Relaxed structures from a DFT study of Mg on Hf's site next to Si on Hf's site in HfO2 (Pca21)

They can include metastable forms, forms that only their symmetry keeps from distorting, and reference structures, such as a clean host or a free molecule. Many lattices were held, and may come from another functional. Learned potentials proposed many of the starting structures, and made any amorphous part.

A supercell with the defect (46 Hf, 1 Mg, 96 O and 1 Si atoms, charge -3, net moment 1 μB), relaxed in HSE06:
144
Lattice="-5.2461 -10.0602 5.0588 -5.2461 5.0301 -10.1176 5.2461 -5.0301 -10.1176" pbc="T T T"
Hf -0.174 -1.137 -17.749
O -1.408 0.17 -16.451
O -1.392 -4.838 -16.435
O -0.696 -2.169 -15.884
Hf -2.457 -6.229 -15.178
Hf 0.179 -3.848 -15.163
Hf -2.444 -1.188 -15.17
Mg -4.984 -8.866 -15.054
O -3.819 -5.21 -13.912
O -1.198 -4.834 -13.898
O -3.832 -0.182 -13.916
O -1.212 0.202 -13.923
O -1.903 -7.2 -13.363
O -1.923 -2.173 -13.372
O -4.517 -7.857 -13.258
O 0.709 -2.863 -13.329
O -4.52 -2.84 -13.339
Hf -2.837 -8.883 -12.669
Hf -5.407 -6.18 -12.651
Hf 2.471 -3.884 -12.663
Hf -0.172 -1.146 -12.651
Hf -0.184 -6.198 -12.63
Hf -2.803 -3.854 -12.644
Hf -2.815 1.176 -12.635
O 3.749 -4.961 -11.475
O -4.037 -10.251 -11.387
O -1.415 -9.86 -11.407
O -4.051 -5.22 -11.378
O 1.162 -5.175 -11.379
O -1.443 -4.853 -11.364
O -4.07 -0.194 -11.384
O -1.486 0.145 -11.396
O -5.98 -7.211 -10.866
O -3.31 -7.902 -10.812
O -0.704 -7.195 -10.816
O -3.327 -2.871 -10.827
O -5.95 -2.173 -10.82
O -0.678 -2.172 -10.83
O -3.331 2.139 -10.807
O 2.015 -2.943 -10.71
Hf -2.446 -11.221 -10.13
Hf -5.061 -8.873 -10.12
Hf 0.17 -8.896 -10.116
Hf -2.456 -6.227 -10.085
Hf 2.81 -6.183 -10.116
Hf -5.09 -3.866 -10.105
Hf 0.147 -3.855 -10.078
Hf -2.472 -1.175 -10.117
Hf -5.088 1.164 -10.107
O -3.834 -10.257 -8.884
O -1.215 -9.917 -8.91
O -3.825 -5.199 -8.854
O -6.449 -4.867 -8.852
O 3.993 -4.858 -8.872
O -3.86 -0.209 -8.852
O -1.281 0.206 -8.877
O 1.385 -5.257 -8.846
O -1.213 -4.855 -8.839
O -6.468 0.176 -8.847
O -4.53 -7.847 -8.361
O -1.927 -12.234 -8.298
O 0.704 -7.898 -8.303
O -7.173 -7.205 -8.3
O -1.917 -7.205 -8.275
O 3.338 -7.225 -8.309
O -4.539 -2.858 -8.3
O 0.698 -2.897 -8.271
O -7.156 -2.181 -8.304
O -1.905 -2.179 -8.324
O -4.551 2.157 -8.297
Hf 2.449 -8.896 -7.576
Hf -5.423 -6.214 -7.572
Hf -0.183 -6.23 -7.559
Hf -2.794 -3.851 -7.581
Hf 2.446 -3.924 -7.597
Hf -5.427 -1.175 -7.579
Hf -0.151 -1.143 -7.629
Hf -2.806 1.178 -7.596
Hf -0.212 -11.206 -7.543
Hf -2.797 -8.932 -7.521
Hf -8.098 -3.846 -7.526
O -1.217 -9.666 -6.452
O -4.186 -10.077 -6.448
O -9.221 -5.29 -6.351
O -1.389 0.192 -6.355
O 1.261 -10.285 -6.313
O -4.028 -5.21 -6.326
O 1.226 -5.218 -6.326
O -6.632 -4.82 -6.325
O -1.408 -4.822 -6.319
O -4.023 -0.185 -6.325
O -0.759 -12.245 -5.75
O -3.315 -7.859 -5.768
O 1.917 -7.891 -5.785
O -5.972 -7.207 -5.795
O 1.933 -2.869 -5.786
O -8.55 -2.848 -5.789
O -3.324 -2.85 -5.785
O -5.928 -2.159 -5.77
O -0.694 -2.163 -5.778
O -3.317 2.156 -5.761
O -0.668 -7.13 -5.706
Hf 0.14 -8.92 -5.064
Hf -7.727 -6.178 -5.073
Hf -5.072 -3.855 -5.057
Hf 0.182 -3.839 -5.053
Hf -2.422 -1.17 -5.069
Si -2.194 -11.863 -4.988
Hf -5.069 -8.907 -5.045
Hf -2.44 -6.198 -5.036
O -3.972 -10.213 -3.755
O -9.077 -5.253 -3.77
O -3.828 -5.184 -3.797
O -6.461 -4.843 -3.817
O -1.204 -4.83 -3.786
O -3.824 -0.197 -3.797
O -1.212 0.206 -3.827
O -1.158 -9.819 -3.732
O -1.922 -12.287 -3.369
O -4.521 -7.834 -3.269
O -1.913 -2.179 -3.281
O -7.171 -7.196 -3.236
O -1.926 -7.195 -3.237
O -4.545 -2.849 -3.242
O 0.703 -2.848 -3.246
Hf -2.801 -8.957 -2.603
Hf -5.431 -6.197 -2.537
Hf -0.191 -6.218 -2.53
Hf -2.793 -3.836 -2.52
Hf -0.166 -1.134 -2.495
O -4.016 -10.267 -1.258
O -4.045 -5.216 -1.266
O -1.437 -4.857 -1.257
O -1.432 -9.879 -1.249
O -3.325 -7.896 -0.743
O -5.953 -7.199 -0.735
O -3.34 -2.845 -0.732
O -0.712 -2.206 -0.724
Hf -2.458 -11.23 0.015
Hf -5.048 -8.872 -0.01
Hf -2.466 -6.229 0.01
O -3.85 -10.227 1.254
O -3.837 -5.209 1.263
O -4.542 -7.859 1.788
